Calculations on rock-salt tantalum(IV) carbide with PBE+D3 yield a C33 of 780 GPa, a C44 of 183 GPa and a C66 of 183 GPa. Measurements on it find a C44 of 190 GPa (B1, single crystal, neutron data).
Calculations on gamma-CuBr (F-43m) with HSEsol yield a C33 of 59.0 GPa, a C44 of 18.7 GPa and a C66 of 18.7 GPa. In experiments on it, the C44 is 14.7 GPa.
Calculations on Na3Li(SO4)2·6H2O (R3c) with r2SCAN+rVV10 yield a C33 of 62.3 GPa, a C44 of 15.3 GPa and a C66 of 17.6 GPa.
With r2SCAN0, we obtain for Lu2O3 (Ia-3) a C33 of 257 GPa, a C44 of 87.7 GPa and a C66 of 87.7 GPa.